Calculations on substitutional Mo on one Sc site 4.8 Å below the Sc-terminated ScSi(010) surface (axes c < a < b) with r²SCAN+rVV10 on rescaled rev-vdW-DF2 geometries (remark: the same calculation in rev-vdW-DF2 missed its lab check on pure metals; run without spin, though it may be magnetic) yield a substitutional formation energy E_form (Mo supplied by solid molybdenum, Sc removed to solid scandium) of 1.67 eV. Calculations on the reaction Si-N + NH3 → Si-NH2 + H-N of one molecule with one Si-N bond in amorphous Si₂N₂O network (for one 1.79 Å Si–N bond chosen for its low-energy transition state, attacked Si coordinated by 4 N, leaving N by 3 Si, Si–N–Si angles 93° and 156° to that bond) with PBE0-D3(BJ) on r²SCAN+rVV10 geometries (remark: not checked against measurements; a learned potential made the glass) yield a pre-reactive complex energy relative to the separated reactants (free molecule and empty glass) of -0.49 eV. Calculations on a substitutional indium impurity in cubic diamond (C) (defect charge +1, spin moment 2 μB, phonon-electron scattering not included) with HSE06 (partly with r²SCAN force constants) + T-matrix and Boltzmann transport (remark: the same calculation in r2SCAN missed its lab check on dopants that give free carriers; leaves out scattering by the defect's spin or reorientation; rough, as its spin state depends on the k-points) yield a lattice thermal conductivity κL (300 K, 1e17 defects/cm³) of 2560 W/mK, a phononic thermal conductivity at room temperature with 1 × 10¹⁸ defects per cubic centimeter of 2270 W/mK, a phononic thermal conductivity at room temperature with 1 × 10¹⁹ defects per cubic centimetre of 1340 W/mK and a κph (T = 300 K, N_def = 1 × 10²⁰ cm⁻³) of 395 W/mK. Calculations on the N–Sc pair (neutral atoms, isolated) (b = 0 trajectory on the lowest electronic state found, as a function of relative translational energy) with scalar-relativistic ωB97M-V (remark: not checked against measurements) yield a minimum internuclear distance at a collision energy of 3000 eV of 0.209 Å. Calculations on the elementary step Ta(HBr)(NH₂)(ad) → Ta(NH₂)(ad) + HBr(ad) on ε-TaN(101̄1) terminated by N atoms with optB88-vdW//rev-vdW-DF2 (remark: the same calculation in rev-vdW-DF2 missed its lab check) yield an ETS − EIS, with the adsorbed reactant as initial state of 0.47 eV. Calculations on the reaction O-H* + EtI → O-C2H5* + HI (EtI = iodoethane) on amorphous SiO2 with 4.1 OH per nm² (1.45 nm² cell, gas at 10 Pa) with transition-state theory on optB88-vdW//r²SCAN+rVV10 (remark: not checked against measurements; one patch of a glass that a learned potential made; the slab has a lower form) yield an Arrhenius activation energy for desorption of the gaseous product at 250 °C of 0.51 eV and a log10 of the rate coefficient for desorption of the gaseous product in s⁻¹ at 250 °C of 10.5. With ωB97M-V//ωB97X-D3(BJ), we obtain for the gas-phase dissociation SeHF⁺ → SeF + H⁺ (remark: not checked against measurements) a ΔE of dissociation at 0 K of 6.66 eV. With a collision-limit estimate on CCSD(T)//PBE0-D3(BJ), we obtain for the gas-phase reaction HfEt2 → HfEt + Et (remark: not checked against measurements) a log10(k∞,max/s⁻¹) at 200 °C of -11.9, a log10(k∞,max/s⁻¹) at 300 °C of -6.5 and a log10(k∞,max/s⁻¹) at 400 °C of -2.7. With B2GP-PLYP-D3(BJ)//ωB97X-D3(BJ), we obtain for the W(PH₃)⁻ (rearranged structure) + CO product channel of electron attachment to W(CO)(PH₃) in the gas phase (remark: not checked against measurements) a reaction threshold energy from thermochemistry at 0 K of -0.07 eV. With RPBE on r²SCAN+rVV10 geometries, we obtain for one Al atom on free-standing monolayer 1H-WS2 with one W vacancy (remark: the same calculation in r2SCAN+rVV10 missed its lab check) a binding energy at the global-minimum site with respect to the free atom, positive if bound of 6.37 eV and a ΔE at the most stable site, relative to an adatom on the defect-free sheet of -5.86 eV. Calculations on germanium-doped, cation-deficient Al₀.₇₅Sc₀.₂₅N, hexagonal BN-like polymorph with planarity enforced, 6.25% dopant and 2.08% compensating vacancies on cation sites (σ = 0, single SQS configuration, Al₃₂Sc₁₂Ge₃N₄₈) with r²SCAN+rVV10 yield a mean Al charge state from Bader partitioning, positive for electron loss of 2.51 e, a mean Sc charge state from Bader partitioning, positive for electron loss of 1.89 e, a mean Ge charge state from Bader partitioning, positive for electron loss of 2.11 e and a mean N charge state from Bader partitioning, positive for electron loss of -2.28 e. With RPBE on rescaled rev-vdW-DF2 geometries, we obtain for Cu(110) with one Cu atom 2.5 Å below the surface replaced by B (remark: the same calculation in rev-vdW-DF2 missed its lab check on pure metals; reference state: a whole plane shifted sideways, so it may depend on the slab's size) a solute segregation energy (zero at the corresponding site 3.7 Å deep, negative where this site is more stable) of -0.09 eV. With LAK on r²SCAN geometries, we obtain for a Zn atom (bonded to 4 O; 3.50 Å from the defect) at an O vacancy (charge 0; the missing O was bonded to 2 In and 2 Zn; nearest metals Zn at 2.1 Å, In at 2.3 Å, Zn at 2.3 Å, In at 2.5 Å and Zn at 2.9 Å) in amorphous In-Ga-Zn-O (In:Ga:Zn = 5:1:6) (remark: such values missed their lab check; a learned potential made the glass; it may ionize in a larger cell) a zinc-67 quadrupolar coupling C_Q of 24.1 MHz. Calculations on an interstitial O2 molecule in amorphous Ga-Zn oxide (Ga:Zn = 1:5) (at a site beside a void where it rests at charge 0 as a triplet O2 molecule, with O bonded to no metal, and O bonded to Zn at 2.46 Å, Fermi level at the conduction band minimum, against O2 gas) with HSE06 (relaxed in HSE06) (remark: a learned potential made the glass; not checked against measurements, and a related check on crystals missed; without dispersion; one site in one model) yield a defect formation energy, q = 0 of 0.72 eV. With r2SCAN, we obtain for an O atom (neighbours Ga at 1.83 Å (which has 4 O), Ga at 1.92 Å (6 O), Ga at 1.97 Å (5 O); 2.5 Å from the defect) at interstitial H (charge -1; as H on metal; nearest metals Ga at 1.6 Å, Ga at 2.0 Å, Ga at 2.7 Å, Ga at 2.8 Å and Ga at 3.2 Å) in amorphous form of Ga₂O₃ (remark: not checked against measurements; a learned potential made the glass; usually not the lowest form at this charge; without the cell's charged background, about 0.2 eV higher per unit of positive charge; with the core hole its sign may differ) an initial-state ΔBE(O 1s) vs. the O mean in the defect-free film of -0.08 eV and an initial-state oxygen 1s core-electron binding energy minus that of the same atom without the defect of -0.38 eV. Calculations on gaseous InMe2(GeH3) (name: (germyl)dimethylindium) with binary-encounter-Bethe (BEB) theory on Hartree-Fock orbitals with an ωB97M-V threshold (remark: not checked against measurements) yield a total electron impact ionisation cross-section at 10 eV of 0.286 Å², a total electron impact ionisation cross-section at 12 eV of 1.02 Å², a total electron impact ionisation cross-section at 15 eV of 2.79 Å², a total electron impact ionisation cross-section at 20 eV of 6.38 Å², a total electron impact ionisation cross-section at 30 eV of 11.0 Å² and a total electron impact ionisation cross-section at 50 eV of 14.4 Å². Calculations on the gas-phase reaction Ti(vinyl)4 → Ti(vinyl)3 + vinyl with a collision-limit estimate on ωB97M(2)//PBE0-D3(BJ) (remark: not checked against measurements) yield a log10(k∞,max/s⁻¹) at 200 °C of -9.6, a log10(k∞,max/s⁻¹) at 300 °C of -4.7 and a log10(k∞,max/s⁻¹) at 400 °C of -1.2. Calculations on an isolated pair of neutral C and Pd atoms (lowest electronic state found, spin-unrestricted) with scalar-relativistic r²SCAN yield a net number of unpaired electrons at 1 Å of 0.00, a net number of unpaired electrons at 1.1 Å of 0.00, a net number of unpaired electrons at 1.2 Å of 0.00, a net number of unpaired electrons at 1.3 Å of 0.00, a net number of unpaired electrons at 1.4 Å of 0.00 and a net number of unpaired electrons at 1.5 Å of 0.00. Calculations on tetragonal (P42/nmc) ZrO₂ co-doped with Y on 3.12% and Ga on 3.12% of the cation sites, with compensating vacancies on 1.56% of the O sites (σ = 0, single SQS configuration, Zr₃₀YGaO₆₃) with r²SCAN+rVV10 yield a CN_eff(Y) of 7.8, an average bond length of Y of 2.320 Å, a CN_eff(Zr) of 6.6, an average bond length of Zr of 2.152 Å, a CN_eff(Ga) of 4.0 and an average bond length of Ga of 1.884 Å. With HSE06 on r²SCAN geometries, we obtain for a Zn atom (neighbours O at 1.93, 1.97 and 1.99 Å; H at 1.80 Å; nearest metal Zn at 2.98 Å; 1.8 Å from the defect) at an O vacancy holding two H (charge +1; as two H on metals; the missing O was bonded to 2 Ga and 1 Zn; nearest metals Ga at 2.0 Å, Zn at 2.0 Å, Ga at 2.4 Å, Zn at 3.1 Å and Ga at 3.2 Å) in gallium zinc oxide (amorphous, 1 Ga per 1 Zn) (remark: a learned potential made the glass; the structure isn't a minimum in HSE06; this form is never the stable one in HSE06) a s-orbital spin population in the atom's PAW sphere of 0.029 electrons, a p-orbital spin population in the atom's PAW sphere of 0.035 electrons and a d-orbital spin population in the atom's PAW sphere of 0.017 electrons. With one-shot HSE06 on r²SCAN+rVV10 orbitals and geometries, we obtain for an isolated slab of 8 cation layers cleaved from bulk rutile TiO₂ (P42/mnm) along the (100) plane (no adsorbates) (remark: this method missed its lab check; the k-mesh can miss a band edge) an ionization energy from the bulk VBM averaged over both surfaces of 8.39 eV. With scalar-relativistic LDA, we obtain for the Ca–Ni pair (neutral atoms, isolated) (most stable electronic state found, E = 0 for the dissociated atoms) (remark: not checked against measurements) an interaction energy ΔE_int at 0.2 Å of 10441.2 eV, an interaction energy ΔE_int at 0.25 Å of 6416.8 eV, an interaction energy ΔE_int at 0.3 Å of 4111.7 eV, an interaction energy ΔE_int at 0.35 Å of 2760.5 eV, an interaction energy ΔE_int at 0.4 Å of 1941.2 eV and an interaction energy ΔE_int at 0.45 Å of 1416.5 eV. With ωB97M-V with measured sublimation enthalpies, we obtain for the reaction Ru(chd)(CO)3(g) → Ru(s) + C6H6(g) + 3 CO(g) + H2(g) (chd: 1,3-cyclohexadiene) (remark: this method missed its lab check) a heat of reaction at 298 K (ΔH) of 1.03 eV. Calculations on β-Ga2O3 (C2/m) with F on 1.67% of the O sites (9.5×10²⁰ cm⁻³) (periodic array of neutral dopants, site beside 3 Ga (1 of them tetrahedral), at the undoped r2SCAN lattice, site symmetry m, no spin-orbit coupling) with HSE06 on r²SCAN geometries (remark: not checked against measurements) yield a calculated forbidden energy gap of the dopant-free host of 4.151 eV. With HSE06, we obtain for an O vacancy near the interface of amorphous HfO2 on amorphous In3GaZn2O8 (1.2 Å into the amorphous In3GaZn2O8 from interface 1, total charge +1, reaction: H in the O vacancy → the vacancy + H on a nearby anion) (remark: one path at one site in one model; the products have a lower arrangement; not checked against measurements) an Ea,rev of 0.76 eV and a reaction energy (negative = exothermic) of 0.13 eV. With CCSD(T)//PBE0-D3(BJ), we obtain for the gas-phase reaction VCl4 + H2O → VCl3(OH) + HCl (remark: not checked against measurements; the barrier from the reactants' complex may be much higher) a Δ‡H (one step, 298 K, from separated reactants) of 42.3 kJ mol⁻¹. Calculations on a shorted capacitor of polar (Pca21) Hf0.5Zr0.5O2 (001) between Mo(110) electrodes (8 cation planes thick, ordered alloy, bcc Mo strained to fit the film, abrupt single-domain model, polarization counted from cubic fluorite, polarized from bottom to top, with one O vacancy between cation planes 2 and 3 from the bottom, on a site that is fourfold in the bulk, one per 79 Å², neutral cell, planes counted from the interface that the polarization points away from) with r²SCAN+rVV10 (remark: not checked against measurements) yield a mean cation Bader charge q_Bader in cation plane 1 of 2.44 e, a mean cation Bader charge q_Bader in cation plane 2 of 2.56 e, a mean cation Bader charge q_Bader in cation plane 3 of 2.59 e, a mean cation Bader charge q_Bader in cation plane 4 of 2.67 e, a mean cation Bader charge q_Bader in cation plane 5 of 2.67 e and a mean cation Bader charge q_Bader in cation plane 6 of 2.67 e. With r2SCAN, we obtain for the Σ13 (111) twist grain boundary in fcc Ir (remark: this method missed its lab check) an excess energy of the grain boundary per unit area of 0.920 J m⁻² and an excess volume per unit area of 0.13 Å. With rev-vdW-DF2, we obtain for the bimolecular surface step from Al(N(CH₃)₂)2* + TaF₅* to Al(N(CH₃)₂)2F* + TaF₄* on Al₃Ta(110) terminated by Al atoms a r(Ta···F) of the scissile bond in the transition structure of 2.56 Å, a length of the forming Al-F bond in the transition state of 2.71 Å, a transition-state imaginary-mode wavenumber with immobile slab atoms, sign dropped of 135 cm-1 and a ZPE correction to Ea,fwd of 0.01 eV. With HSE06 on r²SCAN geometries, we obtain for Sn substituting for Ga at a mixed (a+c) threading dislocation in GaN [P6₃mc] (b = (1/3)⟨11-23⟩, u = [0001], gliding on (11̄00), lowest-energy core of those found, linear defect density 1/(10.4 Å)) (remark: not checked against measurements) a thermodynamically stable defect charge state at the core, midgap Fermi level of 1 e, an equilibrium charge state q in the bulk for EF = E_VBM + Eg/2 of 1 e and a Fermi level above the bulk VBM at which the defect at the core changes between charge states +1 and -1 of 2.12 eV. With r2SCAN, we obtain for an O atom (bonded to 2 In and 2 Zn; to 3 In and 1 Zn without the defect; 2.76 Å from the defect) at an O vacancy (charge 0; the missing O was bonded to 2 In and 2 Zn; nearest metals In at 1.4 Å, Zn at 2.1 Å, In at 2.7 Å, Zn at 3.2 Å and Zn at 3.3 Å) in indium zinc oxide (amorphous, 1 In per 3 Zn) (remark: such values missed their lab check; a learned potential made the glass; includes a lasting rearrangement of the glass) a ¹⁷O quadrupole coupling constant (C_Q) of 2.19 MHz and a quadrupole asymmetry parameter η of 0.27. Calculations on H₃PO₄ + Si(OH)₃(CH₂SiH₃) → SiH₃(CH₃) + Si(OH)₃(OP(O)(OH)₂) in aqueous solution (1 M in pure H2O, no dissociation, no explicit solvent waters) with ωB97M-V/SMD//B3LYP-D4 (remark: checked against only a few measurements) yield a free energy of reaction ΔGr (T = 25 °C) of -88.3 kJ mol⁻¹ and an electronic reaction energy of -94.1 kJ mol⁻¹.